When dissociative electron ionisation of an isolated RuO molecule into Ru⁺, neutral O and 2 outgoing electrons is calculated with CCSD(T)//ωB97X-D3(BJ) (remark: not checked against measurements; a large triples correction; includes a large, rough spin-orbit shift; an atom's spin-orbit lowering may be too small), the 0 K thermochemical threshold energy is 12.05 eV.
We ran r2SCAN with a full core hole on an O atom (neighbours Zn at 1.93 Å (which has 4 O), Zn at 1.96 Å (4 O), Zn at 1.97 Å (4 O), Zn at 2.03 Å (4 O)) in amorphous In-Ga-Zn oxide (In:Ga:Zn = 1:1:4) (defect-free, quenched sample 4, rearranged to a lower form, 1 eV broadening, energy scale calibrated to ZnO's measured peak) (remark: not checked against measurements; a learned potential made the glass) and found that its cross section at the 1st of 3 maxima in the O K-edge NEXAFS spectrum is 1.21 Mb, its O K-edge XAS intensity at the top of peak 2 of 3 (as a cross section) is 0.53 Mb and its σ_peak (O K-edge XAS, peak 3 of 3) is 0.39 Mb.
When bis(ethylcyclopentadienyl)ruthenium adsorbed on a full inhibitor layer of bis(dimethylamino)dimethylsilane (bound by SiMe2(NMe2)2 + H* → SiC4H12N* + C2H7N; 2.3 per nm²), less one molecule per cell, on hydroxylated monoclinic ZrO2(-111), with 4.5 bridging OH per nm² (1.33 nm² cell, gas at 10 Pa) is calculated with transition-state theory on HSE06-D3(BJ)//r2SCAN+rVV10 (remark: not checked against measurements; with estimated vibrations), the log10 θ_mol,eq (fractional, non-reactive) at 250 °C is -2.2.
When the dissociation of [Pb(C2H3N3)(H2O)5]²⁺ into [Pb(C2H2N3)(H2O)3]⁺, H⁺ and 2 H2O in water (ligand, in any protonation state: 1,2,4-triazole) is calculated with PBE0-D3(BJ)/SMD//B3LYP-D4 with no outer waters and a literature proton hydration energy (remark: the same calculation in ωB97M-V/SMD missed its lab check; the method's mean absolute error on like measurements is 4.1 log units), the pKa value at 25 °C is 4.4.